Simulation summary

Task: estimate the GGA-PBEsol result for the band of the umbrella of CH3 bonded to Si (3 modes per cell) at the reacting site after the step N-H* + SiMe3(NMe2) → N-SiMe3* + HNMe2 on α-cristobalite SiO2(101) with 4.9 NH2 per nm² (1.6 nm² cell) (remark: not checked against measurements; one of several forms of this termination; the product may have lower forms; rough, from few k-points).
Answer: integrated IR absorption intensity per cell, summed over both in-plane polarisations 140 km/mol

Task: estimate the HSE06 on r2SCAN geometries result for an O atom (bonded to 2 In and 1 Ga; to 2 In, 1 Ga and 1 Zn without the defect; 3.36 Å from the defect) at an O vacancy (charge 0; the missing O was bonded to 1 In, 1 Ga and 1 Zn; nearest metals In at 1.7 Å, Zn at 2.0 Å, Ga at 2.1 Å, Zn at 2.8 Å and Ga at 3.1 Å) in amorphous phase of InGaZnO4 (3 K/ps quench) (remark: such values missed their lab check; a learned potential made the glass; it may ionize in a larger cell).
Answer: ¹⁷O quadrupole coupling C_Q (eQV_zz/h) 4.45 MHz

Q: What does rev-vdW-DF2 give for the reaction C2H4* + O* → CH2CH* + OH* on Pt(111)?
A: The length of the breaking C-H bond in the transition state is 1.37 angstrom, the forming H-O bond distance at the TS is 1.23 angstrom, the ν‡ (magnitude of the imaginary frequency, fixed slab) is 1401 1/cm, the total net Bader charge of the adsorbed species in the TS geometry is -0.49 e and the ZPE correction to Ea,fwd is -0.18 eV.

Q: What does ωB97M-V/C-PCM//B3LYP-D4 give for the aqueous cleavage of the Si-O bond of Si(OSiH3)2(SiH3)-OSiH3 (a cluster model of silicon's native oxide) by acid hydrolysis with H3O⁺ (3 further explicit waters, etchant at 1 mol/L, associative path) (remark: this method missed its lab check; in ωB97M-V/SMD it lies below a neighboring minimum, so is no barrier from that side; probably too high, as the hydronium must stay beside the bond)?
A: The ΔG_TS1 referenced to the separate reactants (Si–O bond making and H transfer, T = 25 °C) is 96.0 kJ/mol.

Task: estimate the ωB97X-D3(BJ) result for the transition state of the gas-phase oxidative addition Rh(MeCp) + SiH2Cl2 → Rh(SiH2Cl)(MeCp)Cl (singlet path, step 2 of 2).
Answer: Si-Cl bond length (bond that breaks during the reaction) 2.32 angstrom, MBO(Si–Cl) for the bond broken during the reaction 0.64, r_Rh–Si (bond formed during the reaction) 2.25 angstrom, MBO(Rh–Si) for the bond formed during the reaction 0.79, r_Rh–Cl (bond formed during the reaction) 2.40 angstrom and MBO(Rh–Cl) for the bond formed during the reaction 0.50

Task: estimate the r²SCAN result for wurtzite-structure Al0.67Sc0.33N with 8.33% of its cation sites occupied by Y ((0001) film at -2% biaxial strain, one quasi-random Al28Sc16Y4N48 cell, lowest unconstrained path found for polarization reversal in 48 formula units) (remark: not checked against measurements).
Answer: polarisation switching barrier 69.5 meV per formula unit

Task: estimate the RPBE//r2SCAN+rVV10 result for the reaction GaCl3(g) + H* → GaCl2* + HCl(g) (exchange with a surface group; the molecule's Cl atom bonds to the surface group's H atom, and the rest of the molecule stays on the surface) at a surface Al atom on AlN(0001) surface with hydrogen adatoms (H on three top atoms in four, 1.00 nm² cell) (remark: not checked against measurements; other bonds change too).
Answer: reverse activation energy from the adsorbed products 1.34 eV

Task: estimate the ωB97X-D3(BJ) result for gaseous PH(NMe2) (name: (dimethylamido)hydridophosphorus).
Answer: P–H distance (center to ligand) 1.419 angstrom, r(P-N) 1.688 angstrom and H-P-N bond angle 96 deg

Q: What does GGA-PBEsol give for O substituting for N in a stack of amorphous Al2O3 sandwiched between TiN(001) electrodes, with 5.2 nm⁻² of excess O (4.3 Å inside the electrode from interface 1, at a site bonded to 6 Ti, 8.6×10¹³ per cm²) (remark: one site in one model; only its sign was checked against measurements)?
A: The change in the barrier to electrons at the gate electrode (positive when the effective work function goes up) is -0.05 eV.

Task: estimate the RPBE//r2SCAN+rVV10 result for the reaction Zn* + 2 F* + 2 SiH4(g) → Zn vacancy + ZnH2(g) + 2 SiH3F(g) at a top Zn atom (originally bonded to 5 F) on ZnF2(110) (1.65 nm² cell) (remark: r2SCAN+rVV10 missed its lab check on which materials etch).
Answer: net reaction energy per atom removed 0.75 eV

Task: estimate the HSE06 on r2SCAN geometries result for an O atom (bonded to 3 In and 1 Zn; 2.80 Å from the defect) at an O vacancy (charge 0; the missing O was bonded to 3 In and 1 Zn; nearest metals In at 1.7 Å, In at 1.8 Å, In at 2.7 Å, Zn at 2.7 Å and In at 3.6 Å) in non-crystalline In–Ga–Zn oxide with [In]:[Ga]:[Zn] = 5:1:3 (remark: such values missed their lab check; a learned potential made the glass).
Answer: ¹⁷O quadrupole coupling C_Q (eQV_zz/h) 2.75 MHz

Q: What does r2SCAN+rVV10 give for MoCl5 adsorbed on a full inhibitor layer of acetylacetone (enol) (bound by Hacac → C5H7O2* + ½ H2; 2.7 per nm²), less one molecule per cell, on pristine Cu(111) (1.48 nm² cell)?
A: The minimum interatomic distance between Cl of the adsorbed molecule and Cu of the substrate surface is 2.36 angstrom, the minimum interatomic distance between Mo of the adsorbed molecule and Cu of the substrate surface is 2.59 angstrom, the precursor Mo height relative to the top of the undisturbed layer (highest heavy atom) is -1.2 angstrom and the Q_Bader(adsorbate) is -1.46 e.

Task: estimate the ωB97X-D3(BJ) result for gaseous HfCl4(OH2)⁻ (doublet, anion of: aquatetrachlorohafnium).
Answer: Hirshfeld charge on Hf 0.31 e, least positive Hirshfeld partial charge among the chlorine atoms -0.36 e, highest net charge on an individual chlorine atom from Hirshfeld population analysis -0.33 e, Hirshfeld charge on the aqua ligand 0.07 e, integrated spin density on the Hf atom (Hirshfeld partitioning) 0.82 and lowest Hirshfeld spin population on a single Cl atom 0.03

Task: estimate the PBEsol on HSE06 geometries result for nitrogen in an interstitial position in monoclinic Ga2O3 (charge +2, spin 1/2, about C1 symmetry).
Answer: spin population summed over all Ga atoms 0.05 electrons, spin population summed over all N atoms 0.56 electrons and spin population summed over all O atoms 0.39 electrons

Task: estimate the r2SCAN on HSE06 geometries result for an oxygen interstitial in bixbyite In2O3 [Ia-3] (charge -1, spin 1/2, about C1 symmetry, nucleus: In with 7 O at 2.15 to 2.33 Å, 2.15 Å from the atom with the most spin) (remark: this charge is never the stable one; the isotropic part lacks core polarization).
Answer: A_iso(¹¹⁵In) -155 MHz and b(¹¹⁵In) (A∥ = a + 2b) -3.20 MHz

Q: What does r2SCAN+rVV10 give for one Pd atom on a free-standing pristine ZrS2 monolayer with the octahedral 1T structure (where it lands) (remark: this method missed its lab check)?
A: The atom-to-midplane distance of the sheet is 2.03 angstrom.

Task: estimate the rev-vdW-DF2 result for WCl6 on θ = 0.25 ML O (fcc hollows, 2×2) on Ir(111) (coverage 0.98 per nm², reacted: split into WCl5 (on Ir and O) and Cl (on Ir), 1 W-Cl bond opened) (remark: not checked against measurements; other products may be lower).
Answer: reactive adsorption energy relative to the gas-phase molecule (negative = exothermic) -3.36 eV

Q: What does r2SCAN+rVV10 give for the reaction Si-O + HF → Si-F + H-O of one molecule with one Si-O bond in Hf2Si2O5N2 in non-crystalline form (at one 1.68 Å bond picked as typical, with the attacked Si bonded to 2 O and 2 N, and the leaving O to 1 Si and 2 Hf at angles of 92° and 127° to the bond, before the molecule comes) (remark: a learned potential made the glass)?
A: The atoms-in-molecules (AIM) charge on the Si undergoing attack is 3.15 e and the Bader charge on the leaving O atom is -1.49 e.

Q: What does transition-state theory on rev-vdW-DF2//r2SCAN+rVV10 (no better than guessing on published processes) give for the initial uptake of (cyclopentadienyl)tris(dimethylamido)hafnium with no inhibitor on bare Cu(111) versus amorphous Si3N4 with 4.3 F and 4.3 NH per nm² (precursor at 10 Pa) (remark: this method missed its lab check on sticking probabilities; first steps on ideal surfaces, not a film's selectivity; one patch of a glass that a learned potential made; the limits are for a further step that takes 1 s or no time; the slab has a lower form; this approach missed its lab check on selectivity; uptake on Cu(111) may be too high; uptake on fluorinated Si3N4 may be too low)?
A: The lower limit of log10 of the uptake rate on Cu(111) over that on fluorinated Si3N4 (150 °C) is 2.3, the lower limit of log10 of the uptake rate on Cu(111) over that on fluorinated Si3N4 (250 °C) is 2.5, the lower limit of log10 of the uptake rate on Cu(111) over that on fluorinated Si3N4 (350 °C) is 2.7, the upper limit of log10 of the uptake rate on Cu(111) over that on fluorinated Si3N4 (150 °C) is 6.1, the upper limit of log10 of the uptake rate on Cu(111) over that on fluorinated Si3N4 (250 °C) is 5.5 and the upper limit of log10 of the uptake rate on Cu(111) over that on fluorinated Si3N4 (350 °C) is 5.2.

Q: What does r²SCAN give for wurtzite AlN co-doped with Si on 2.08% of cation sites and C on 2.08% of anion sites (stress-free, one quasi-random Al47SiCN47 cell)?
A: The ε11^S (static, ⊥ c) is 7.85 and the ε33^S (static) is 9.29.

Q: What does RPBE on rescaled r2SCAN geometries give for a free-standing (110) slab, 3.98 nm thick, of Ta [Im-3m] (17 atomic layers, 300 K, current along [001]) (remark: not checked against measurements)?
A: The ballistic conductance per unit width is 84.3 G₀/nm, the ballistic conductance normalised to cross-sectional area is 1.63 ×10¹⁵ S/m², the ratio of ballistic conductance per cross-sectional area to that of the bulk is 0.934 and the relative conductivity σ/σ_bulk (constant-τ approximation, same τ for both) is 0.865.

Q: What does transition-state theory on rev-vdW-DF2//r2SCAN+rVV10 give for the reaction Hf(NMe2)4 → C8H23HfN4* + H* (by C-H scission; Hf(NMe2)4 = tetrakis(dimethylamido)hafnium) at a full inhibitor layer of diethyl sulfide (bound by Et2S → C2H5S* + C2H5*; 2.7 per nm²) on pristine W(110) (1.48 nm² cell, gas at 10 Pa) (remark: not checked against measurements; the inhibitors move aside, over an unknown barrier; with estimated vibrations)?
A: The Arrhenius activation energy of the reaction from the adsorbed state at 250 °C is 1.35 eV, the log10(k/s⁻¹) from the adsorbed state at 250 °C is -4.4, the log10 of the back-reaction rate constant in s⁻¹ at 250 °C is 5.9 and the log10 of the fraction of impinging molecules that react at 250 °C is -18.6.

Task: estimate the LAK on r2SCAN geometries result for a Zn atom (bonded to 4 O at 1.96 to 1.98 Å) in amorphous In-Ga-Zn oxide (In:Ga:Zn = 2:1:3) (defect-free, quenched sample 1) (remark: such values missed their lab check; a learned potential made the glass).
Answer: ⁶⁷Zn NMR quadrupolar coupling parameter C_Q 33.9 MHz

Task: estimate the RPBE on r2SCAN+rVV10 geometries result for single In atom on suspended graphene with a hexavacancy (one C6 ring missing) whose 6 rim atoms are each saturated with one H (remark: not checked against measurements).
Answer: energy barrier for passing through the monolayer from the landing site 2.33 eV

Q: What does PBE0-D3(BJ)/SMD//B3LYP-D4 with no outer waters give for the reaction [Ge(OH)6]²⁻ + HF ⇌ [GeF(OH)5]²⁻ + H2O in aqueous solution (remark: not checked against measurements, and ωB97M-V/SMD's mean absolute error on binding constants is 8.1 log units)?
A: The logarithm of the equilibrium constant (log_10 K) at 25 °C is 11.4.

Task: estimate the ωB97X-D3(BJ) result for gaseous IrH2 (name: iridium dihydride).
Answer: Hirshfeld charge on Ir 0.09 e, charge on each hydrogen atom by Hirshfeld partitioning -0.04 e, integrated spin density on the Ir atom (Hirshfeld partitioning) 1.01 and Hirshfeld Nα − Nβ for each H atom 0.00

Q: What does r²SCAN give for an O atom (bonded to 3 In; 3.77 Å from the defect) at an O vacancy (charge +2; the missing O was bonded to 4 In; nearest metals In at 2.3 Å, In at 2.3 Å, In at 2.3 Å, In at 2.5 Å and In at 3.3 Å) in amorphous In-Zn oxide (In:Zn = 1:1) (remark: such values missed their lab check; a learned potential made the glass; the structure isn't a minimum in HSE06; includes a lasting rearrangement of the glass)?
A: The ¹⁷O quadrupole coupling C_Q (eQV_zz/h) is 4.92 MHz and the EFG asymmetry parameter η is 0.30.

Q: What does LDA give for Hf0.5Zr0.5O2 (polar orthorhombic, Pca2_1) co-doped with Gd on 6.25% and Ge on 3.12% of cation sites, with charge-compensating vacancies on 1.56% of the O sublattice (stress-free, one quasi-random Zr15Hf14Gd2GeO63 cell, uniform polarization reversal through the tetragonal structure) (remark: the same calculation in r2SCAN+rVV10 missed its lab check; real films switch at far lower fields)?
A: The ideal coercive field from the steepest point of the switching energy profile, forward is 9.8 MV/cm and the ideal coercive field from the steepest point of the switching energy profile, backward is 7.1 MV/cm.

Task: estimate the RPBE + harmonic transition-state theory on rescaled r2SCAN geometries and vibrations result for interstitial fluorine (F_i) diffusion in ScAl [Pm-3m] (under 1 bar of F2, as if the solution stayed dilute and no compound formed) (remark: not checked against measurements; beyond the dilute limit, so only a formal value).
Answer: log10 permeability in atoms/(m·s) at 100 °C 40.5, log10 permeability in atoms/(m·s) at 400 °C 30.6 and log10 permeability in atoms/(m·s) at 800 °C 26.1

Q: What does transition-state theory on ωB97M-V//r2SCAN+rVV10 give for the reaction OH* + aniline → NHPh* + H2O on (0001) facet of hexagonal La2O3 bearing 10.0 hydroxyl (OH) groups per square nanometer (1.20 nm² cell, gas at 10 Pa) (remark: not checked against measurements; the slab has a lower form; the surface has many forms, and lower ones may exist)?
A: The Arrhenius activation energy for desorption of the gaseous product at 250 °C is 1.24 eV and the log10 of the first-order rate constant for desorption of the gaseous product in s⁻¹ at 250 °C is 4.9.

Task: estimate the B3LYP-D4/C-PCM result for the intermediate in the aqueous cleavage of the Ge-Ge bond of GeH(SiH3)2-GeH3 (a cluster model of SiGe) by water (3 further explicit waters, in pure water, direct path with no adduct; at this point: with the bond broken and a new group on the center).
Answer: length of the Ge–Ge bond to the leaving group 4.304 angstrom, d(Ge–O) of the new bond 1.929 angstrom and angle between the newly formed bond and the leaving-group bond 86 deg

Q: What does HSE06 on r2SCAN geometries give for a Zn atom (bonded to 4 O; 2.40 Å from the defect) at an O vacancy (charge +2; the missing O was bonded to 1 In and 3 Zn; nearest metals Zn at 2.4 Å, Zn at 2.4 Å, Zn at 2.4 Å, In at 2.6 Å and Zn at 3.1 Å) in non-crystalline In–Ga–Zn oxide with [In]:[Ga]:[Zn] = 1:1:4 (remark: such values missed their lab check; a learned potential made the glass; includes a lasting rearrangement of the glass)?
A: The ⁶⁷Zn NMR quadrupolar coupling parameter C_Q is 26.4 MHz.